## normal C–C bond plus 2 extra H atoms near the interface of SiO2 with the polar faces of 4H-SiC (model 4), interface 1 (SiO2 on the silicon face, (0001), of 4H-SiC), 1.1 Å into the 4H-SiC
HSE06 results
remark: one site in one model; this method missed its lab check
isotropic C-13 hyperfine coupling of the atom with the most spin (charge state +1): 99.4 MHz